formula; space group; theory; remark; highest optical phonon frequency at Γ [cm^-1]
monoclinic Pd₂AuIn₄; C2/m; HISS; "doubtful: the k-mesh, or the interpolation on it, may be too coarse; without LO-TO splitting"; 166